formula; symmetry; case; functional; remark; E_form [eV atom⁻¹]
Al4BP5; I-4m2; -; LAK; -; -0.54
Hf2TiMoO8; C2/m; -; DFT-r2SCAN; -; -3.25
ordered W0.5Mo0.5SSe; P-6m2, hexagonal; -; r2SCAN+D3(BJ); -; -0.82
Hf3MgN4; Pm-3m, cubic; -; DFT-r2SCAN; -; -1.82
AlGa2Fe5; I4/mmm, tetragonal; ferromagnetic; rMS-RPBEl; doubtful: it relaxed to a cell whose proportions differ from the given one's by over 8%; -0.16
PbGa4Ca5; P4/mmm, tetragonal; -; DFT-r2SCAN; -; -0.51
BiCu3; P63/mmc, hexagonal; -; DFT-r2SCAN; -; 0.19
TaLaSr2O6; R-3, rhombohedral; -; SevenNet-0 (machine-learned potential); -; -3.13
ZnLiSr2Ba2; Amm2, orthorhombic; -; BEEF-vdW; doubtful: it includes the strain energy of another functional's geometry; -0.07
In7P4As3; R3m, rhombohedral; R3m ordered phase, 43% dissimilar pairs; DFT-r2SCAN; -; -0.37
Sn2HfSSe5; P3m1, trigonal; -; DFT (LDA); doubtful: it includes the strain energy of another functional's geometry; -0.71
Ni3Pt2Co3Fe8; Amm2, orthorhombic; -; DFT-r2SCAN; doubtful: it includes the strain energy of another functional's geometry; -0.10
NiCuBaF6; C2, monoclinic; -; DFT-r2SCAN; doubtful: it includes the strain energy of another functional's geometry; -2.75
Ta2ZrS2Se4; P3m1, trigonal; -; MACE-MPA-0 (machine-learned potential); doubtful: it includes the strain energy of another functional's geometry; -1.00
AuNa2Rb2Br2Cl; P2/m, monoclinic; -; rSCAN; doubtful: it includes the strain energy of another functional's geometry; -1.48
CoRb2CsO4; I-4m2, tetragonal; -; DFT-r2SCAN; -; -1.34
GaNi2Eu; P63/mmc, hexagonal; -; DFT-PBEsol; -; -0.43
Nb2Mg2O7; C2/m, monoclinic; -; rMS-RPBEl; doubtful: it includes the strain energy of another functional's geometry; -2.61
Mg2Sc2O5; P63/mmc; -; SevenNet-l3i5 (machine-learned potential); -; -3.06
GaTi4C2S; P-6m2, hexagonal; -; RPA@r2SCAN; -; -1.09
Mg4Pd3Zn; R-3m; -; DFT (LDA); doubtful: it includes the strain energy of another functional's geometry; -0.57
Cr4V9; R-3m, rhombohedral; -; PET-OMat-S (machine-learned potential); -; 0.26
Ca3PBrCl2; P4/mmm, tetragonal; -; DFT-r2SCAN; -; -2.24
Sr2Se3; P-1; -; r2SCAN+D3(BJ); -; -1.81